| formula | space group | system | functional | remark | result |
|---|---|---|---|---|---|
| Cu3Au-type VIr₃ | - | at p = 6 GPa | HSE12+SOC | - | minimum optical phonon frequency ω_min at the Γ point (imaginary modes negative) 129.7 cm-1 |
| K₂AcSbSe₄ | P2/m, No. 10 | constrained to the K₂AcSbTe₄ lattice | r²SCAN | - | minimum optical phonon frequency ω_min at the Γ point (imaginary modes negative) -106.9 cm-1; mean electronic dielectric constant ε∞ 6.221; directionally averaged long-wavelength refractive index 2.494 |
| Hf₃TiC₄ | Cmmm, No. 65 | - | GGA-PBEsol | - | minimum optical phonon frequency ω_min at the Γ point (imaginary modes negative) 136.4 cm-1; λep 0.198; mean free path of electrons at 300 K 20.13 nm |
| Cu₂HgPbS₄ | I4̄2m, No. 121 | at p = 3 GPa | r²SCAN | - | minimum optical phonon frequency ω_min at the Γ point (imaginary modes negative) 41.13 cm-1 |
| B19 TiAu | Pmma, No. 51 | - | PET-OMat-S (machine-learned potential) | - | minimum optical phonon frequency ω_min at the Γ point (imaginary modes negative) 68.80 cm-1 |
| Ga₄N₂AsSb | Pmm2, No. 25 | - | HSE | - | minimum optical phonon frequency ω_min at the Γ point (imaginary modes negative) -111.2 cm-1 |
| A15 Ti3Ir | Pm-3n | - | HSE | - | minimum optical phonon frequency ω_min at the Γ point (imaginary modes negative) 69.51 cm-1 |
| Y₂H₂ClI₃ | P3m1, No. 156 | - | rVV10 | - | minimum optical phonon frequency ω_min at the Γ point (imaginary modes negative) 18.53 cm-1 |
| Sn₃GeSi₂ | Imm2, No. 44 | - | PET-OMAD-S (machine-learned potential) | - | minimum optical phonon frequency ω_min at the Γ point (imaginary modes negative) 45.42 cm-1 |
| Mn₃Mo | Immm, No. 71 | - | r²SCAN | doubtful | minimum optical phonon frequency ω_min at the Γ point (imaginary modes negative) 122.3 cm-1 |
| Ti₂Pt₂GeSi | R3m, No. 160 | -1% equibiaxial strain in (0001) | r²SCAN | - | minimum optical phonon frequency ω_min at the Γ point (imaginary modes negative) 61.92 cm-1; mean electronic dielectric constant ε∞ 16.75; directionally averaged long-wavelength refractive index 4.092 |
| Ga₂SeTe₂ | Imm2, No. 44 | - | GGA-PBEsol | - | minimum optical phonon frequency ω_min at the Γ point (imaginary modes negative) 44.53 cm-1 |